r²SCAN run on PbCdNa2 [F-43m] finished: absorption cross section per particle volume (C_abs/V) for a small sphere immersed in water, 400 to 700 nm = 11 μm²/μm³, absorption cross section per particle volume (C_abs/V) for a small sphere immersed in water, 700 to 1350 nm = 4.4 μm²/μm³
r²SCAN run on Pd12Y4Si [Im-3m] finished: absorption cross section per particle volume (C_abs/V) for a small sphere immersed in water, 400 to 700 nm = 13 μm²/μm³, absorption cross section per particle volume (C_abs/V) for a small sphere immersed in water, 700 to 1350 nm = 4.6 μm²/μm³
r²SCAN run on Sn4Ni4Sr3 [Immm] finished: absorption cross section per particle volume (C_abs/V) for a small sphere immersed in water, 400 to 700 nm = 30 μm²/μm³, absorption cross section per particle volume (C_abs/V) for a small sphere immersed in water, 700 to 1350 nm = 7.4 μm²/μm³
r²SCAN run on FeNb2B2 [Immm] finished: absorption cross section per particle volume (C_abs/V) for a small sphere immersed in water, 400 to 700 nm = 12 μm²/μm³, absorption cross section per particle volume (C_abs/V) for a small sphere immersed in water, 700 to 1350 nm = 5.0 μm²/μm³
r²SCAN run on AgScLa [P4/nmm] finished: absorption cross section per particle volume (C_abs/V) for a small sphere immersed in water, 400 to 700 nm = 22 μm²/μm³, absorption cross section per particle volume (C_abs/V) for a small sphere immersed in water, 700 to 1350 nm = 5.7 μm²/μm³
r2SCAN+rVV10 run on MnRbTe2 [I-4m2] finished: absorption cross section per particle volume (C_abs/V) for a small sphere immersed in water, 400 to 700 nm = 5.2 μm²/μm³, absorption cross section per particle volume (C_abs/V) for a small sphere immersed in water, 700 to 1350 nm = 20 μm²/μm³
r²SCAN run on PtPd3Sc [C2/m] finished: absorption cross section per particle volume (C_abs/V) for a small sphere immersed in water, 400 to 700 nm = 13 μm²/μm³, absorption cross section per particle volume (C_abs/V) for a small sphere immersed in water, 700 to 1350 nm = 5.0 μm²/μm³
r²SCAN run on LaZn2Ge2 [I4/mmm] finished: absorption cross section per particle volume (C_abs/V) for a small sphere immersed in water, 400 to 700 nm = 14 μm²/μm³, absorption cross section per particle volume (C_abs/V) for a small sphere immersed in water, 700 to 1350 nm = 3.4 μm²/μm³
r²SCAN run on Sn2La3Ge2 [Immm] finished: absorption cross section per particle volume (C_abs/V) for a small sphere immersed in water, 400 to 700 nm = 14 μm²/μm³, absorption cross section per particle volume (C_abs/V) for a small sphere immersed in water, 700 to 1350 nm = 6.5 μm²/μm³
r²SCAN run on Zn4IrNi3 [Pmmm] finished: absorption cross section per particle volume (C_abs/V) for a small sphere immersed in water, 400 to 700 nm = 22 μm²/μm³, absorption cross section per particle volume (C_abs/V) for a small sphere immersed in water, 700 to 1350 nm = 5.1 μm²/μm³
r²SCAN run on ordered Ga0.5Al0.5 [P-1] finished: absorption cross section per particle volume (C_abs/V) for a small sphere immersed in water, 400 to 700 nm = 1.7 μm²/μm³, absorption cross section per particle volume (C_abs/V) for a small sphere immersed in water, 700 to 1350 nm = 0.64 μm²/μm³
r²SCAN run on AlCuIrSc [F-43m] finished: absorption cross section per particle volume (C_abs/V) for a small sphere immersed in water, 400 to 700 nm = 18 μm²/μm³, absorption cross section per particle volume (C_abs/V) for a small sphere immersed in water, 700 to 1350 nm = 8.2 μm²/μm³
r²SCAN run on ordered Mg0.5Zn0.5Al2 [Cmc21] finished: absorption cross section per particle volume (C_abs/V) for a small sphere immersed in water, 400 to 700 nm = 3.8 μm²/μm³, absorption cross section per particle volume (C_abs/V) for a small sphere immersed in water, 700 to 1350 nm = 1.2 μm²/μm³
r²SCAN run on ZnZr5Ge3 [P63/mcm] finished: absorption cross section per particle volume (C_abs/V) for a small sphere immersed in water, 400 to 700 nm = 14 μm²/μm³, absorption cross section per particle volume (C_abs/V) for a small sphere immersed in water, 700 to 1350 nm = 5.7 μm²/μm³
r²SCAN run on Ba2Ag3Zn [Fmmm] finished: absorption cross section per particle volume (C_abs/V) for a small sphere immersed in water, 400 to 700 nm = 36 μm²/μm³, absorption cross section per particle volume (C_abs/V) for a small sphere immersed in water, 700 to 1350 nm = 7.2 μm²/μm³
r²SCAN run on SnNi2Hf2 [Cmmm] finished: absorption cross section per particle volume (C_abs/V) for a small sphere immersed in water, 400 to 700 nm = 13 μm²/μm³, absorption cross section per particle volume (C_abs/V) for a small sphere immersed in water, 700 to 1350 nm = 5.9 μm²/μm³